formula, symmetry, system, theory, remark, result
UFe₄Si₄, I4/m, +2.4% biaxial strain in the (001) plane, PBEsol+SOC, not the ground state, density of states N(E) averaged over approximately E_F ± 0.2 eV 1.246 states/eV per atom; highest spin moment of any atom 1.542 μB; maximum on-site orbital magnetic moment (absolute value) 1.710 μB
titanium monosilicide (TiSi), P2₁3, on the lattice of MnSi, DFT-r2SCAN, -, density of states N(E) averaged over approximately E_F ± 0.2 eV 0.679 states/eV per atom